Calculated properties

| compound | system | theory | remark | nuclear quadrupole coupling constant C_Q of ⁷¹Ga [MHz] |
|---|---|---|---|---|
| melt-quenched amorphous InGaZnO<sub>4</sub> (quench rate 270 K/ps) | Ga atom (bonded to 4 O at 1.80 to 1.91 Å) (the lower in coupling of 2 such), non-defective cell, melt-quench realization 7 | HSE06 on r2SCAN geometries | such values missed their lab check; a learned potential made the glass | 22.9 |